With PBEsol, we obtain for Hf diffusion along the Σ7 (21-30)[0001] symmetric tilt grain boundary in hcp Ru (remark: the same calculation in r2SCAN missed its lab check; may depend on the cell's width) an activation energy for migration of the Hf–vacancy pair on Ru sites along [0001] of 2.81 eV and a Hf interstitial(cy) migration barrier along [0001] of 3.40 eV.